Calculated properties

Within r²SCAN, BaPtF6 (R-3) is found to have a net magnetic moment μ of 0.00 μB per atom.
Within r²SCAN, LiSrSCl (P4/mmm) is found to have a net magnetic moment μ of 0.00 μB per atom.